Computed values

MACE-MPA-0 (machine-learned potential) gives Ga₂InAsSb₂ in #156 an energy of formation of -0.15 eV/atom.
MACE-MPA-0+D3(BJ) (machine-learned potential) predicts that Mg₂Ga₂O₅ (magnesium gallium oxide) in #160 has an energy of formation of -2.39 eV/atom.
PET-MAD-S 1.6 (machine-learned potential) gives In₂Ga₃AlP₆ (indium gallium aluminum phosphide) in #115 an energy of formation of -0.49 eV/atom.
PET-OMat-S (machine-learned potential) gives MnCrAlB₂ (manganese chromium aluminum boride) in #12 an energy of formation of -0.48 eV/atom.